Relaxed structures from a DFT study of Al on Hf's site next to N on O's site in HfO2 (Pca21); on the O site with 3 Hf at a mean 2.10 Å

They can include metastable forms, forms that only their symmetry keeps from distorting, and reference structures, such as a clean host or a free molecule. Many lattices were held, and may come from another functional. Learned potentials proposed many of the starting structures, and made any amorphous part.

A supercell with the defect (1 Al, 47 Hf, 1 N and 95 O atoms, charge +1, net moment 1 μB), relaxed in HSE06:
144
Lattice="-5.2461 -10.0602 5.0588 -5.2461 5.0301 -10.1176 5.2461 -5.0301 -10.1176" pbc="T T T"
Hf -0.172 -1.179 -17.707
O -1.423 -4.831 -16.44
O -1.448 0.207 -16.441
O -0.709 -2.148 -15.904
Hf -2.448 -6.198 -15.175
Hf 0.135 -3.823 -15.162
Hf -2.46 -1.169 -15.17
O -3.836 -5.232 -13.911
O -1.223 -4.85 -13.912
O -3.816 -0.212 -13.86
O -1.218 0.192 -13.904
O -4.545 -7.893 -13.363
O -1.91 -7.22 -13.381
O -4.538 -2.877 -13.352
O 0.706 -2.844 -13.363
O -1.912 -2.185 -13.38
Hf -2.807 -8.885 -12.632
Hf -5.43 -6.212 -12.644
Hf -0.2 -6.214 -12.628
Hf -2.798 -3.865 -12.644
Hf 2.46 -3.831 -12.619
Hf -0.179 -1.171 -12.637
Hf -2.777 1.194 -12.608
O -4.05 -10.253 -11.379
O -1.423 -9.897 -11.383
O -4.042 -5.226 -11.377
O 1.211 -5.232 -11.372
O -1.418 -4.856 -11.389
O 3.836 -4.867 -11.385
O -1.404 0.181 -11.361
O -4.02 -0.191 -11.346
O -6.065 -7.231 -10.852
O -0.728 -7.229 -10.866
O 1.926 -2.863 -10.858
O -3.368 -7.879 -10.847
O -3.314 -2.858 -10.829
O -5.947 -2.162 -10.808
O -0.707 -2.177 -10.841
O -3.334 2.188 -10.837
Hf -2.46 -11.236 -10.11
Hf -5.086 -8.885 -10.107
Hf 0.174 -8.88 -10.1
Hf -2.447 -6.213 -10.1
Hf 2.795 -6.221 -10.122
Hf 0.167 -3.867 -10.133
Hf -5.04 -3.837 -10.107
Hf -2.433 -1.178 -10.083
Hf -5.058 1.169 -10.099
O -3.84 -10.241 -8.859
O -1.21 -9.89 -8.864
O -3.838 -5.224 -8.851
O -6.46 -4.817 -8.852
O -1.195 -4.849 -8.874
O 4.021 -4.845 -8.856
O -6.452 0.189 -8.861
O 1.415 -5.241 -8.826
O -3.811 -0.187 -8.818
O -1.196 0.213 -8.838
O 0.765 -2.845 -8.411
O -1.908 -12.233 -8.319
O -4.545 -7.879 -8.319
O 0.709 -7.877 -8.311
O -7.166 -7.186 -8.331
O -1.899 -7.221 -8.331
O 3.347 -7.21 -8.319
O -4.521 -2.841 -8.307
O -7.17 -2.158 -8.287
O -1.838 -2.188 -8.276
O -4.513 2.165 -8.29
Hf -0.078 -1.157 -7.669
Hf -0.172 -11.226 -7.582
Hf -2.794 -8.882 -7.59
Hf 2.436 -8.878 -7.585
Hf -5.417 -6.196 -7.572
Hf -2.774 -3.872 -7.591
Hf 2.436 -3.899 -7.629
Hf -8.054 -3.837 -7.558
Hf -5.423 -1.169 -7.583
Hf -2.776 1.159 -7.552
Hf -0.179 -6.172 -7.522
O -1.524 -4.964 -6.404
O -4.032 -10.247 -6.325
O 1.213 -10.245 -6.323
O -1.411 -9.881 -6.329
O -9.289 -5.217 -6.32
O -4.081 -5.183 -6.316
O -6.673 -4.84 -6.323
O -4.072 -0.168 -6.292
O -1.403 -0.072 -6.294
O 1.175 -5.128 -6.216
N 0.288 -2.613 -5.876
O 1.693 -2.643 -5.889
O -0.711 -12.242 -5.79
O -3.338 -7.877 -5.806
O 1.908 -7.872 -5.788
O -5.968 -7.207 -5.797
O -0.706 -7.23 -5.762
O -8.581 -2.855 -5.775
O -3.21 -2.84 -5.784
O -5.93 -2.169 -5.781
O -3.314 2.138 -5.755
Hf 0.167 -13.92 -5.054
Hf -2.443 -11.244 -5.06
Hf -5.067 -8.87 -5.071
Hf -2.446 -6.201 -5.063
Hf 0.173 -8.897 -5.048
Hf -7.695 -6.195 -5.046
Hf -5.064 -3.848 -5.048
Hf -2.599 -1.119 -4.958
Al 0.291 -4.135 -4.694
O -1.133 -4.868 -3.855
O -3.828 -10.236 -3.803
O -1.217 -9.883 -3.792
O -9.082 -5.215 -3.791
O -3.805 -5.193 -3.792
O -6.435 -4.844 -3.798
O -3.876 -0.152 -3.76
O -1.228 0.173 -3.791
O -1.914 -12.252 -3.262
O -4.518 -7.868 -3.274
O -7.162 -7.21 -3.251
O 0.724 -2.919 -3.257
O -4.49 -2.811 -3.291
O -1.865 -2.199 -3.322
O -1.905 -7.184 -3.224
Hf -2.793 -8.854 -2.521
Hf -5.42 -6.206 -2.524
Hf -0.163 -6.23 -2.492
Hf -2.772 -3.861 -2.538
Hf -0.155 -1.214 -2.527
O -4.028 -10.19 -1.276
O -1.387 -9.835 -1.262
O -4.042 -5.216 -1.265
O -1.407 -4.849 -1.287
O -5.985 -7.273 -0.769
O -3.329 -2.861 -0.751
O -3.33 -7.878 -0.704
O -0.71 -2.195 -0.735
Hf -2.4 -11.113 0.037
Hf -5.077 -8.89 0.026
Hf -2.451 -6.194 0.009
O -3.847 -10.252 1.275
O -3.836 -5.215 1.264
O -4.545 -7.888 1.804
